Simulation summary

Crystal	Space group	Case	Theory	Result
ordered BeGeP1.5As0.5	C2	boron atom occupying a beryllium lattice site (BBe), 1-in-8 replacement	SevenNet-l3i5 (machine-learned potential)	substitution energy 0.58 eV
(11-20) BiCdKCl6 surface	P312	thickness t = 10.4 Å	HSE12s	calculated VBM–CBM gap 4.43 eV